hybrid DFT (HSE06) run on Cs₂KCo₃Se₆ in C2/m, #12 finished: atomic volume = 22.9 Å^3/atom
DFT (r2SCAN) run on ZrNH in F-43m finished: atomic volume = 10.5 Å^3/atom
DFT (PBEsol) run on Ba₂CdTeO₆ in R3̄, #148, (0001) biaxial strain, ε = +3.6% finished: atomic volume = 15.1 Å^3/atom
Stillinger-Weber (force field) run on Cd3ZnSe3Te in Cm, -1.5% uniaxial strain along [100] finished: atomic volume = 27.7 Å^3/atom